First-principles data

CuGa3As2Se2 [P-4m2, No. 115] by HSE06 hybrid DFT => theoretical energy band gap 0.94 eV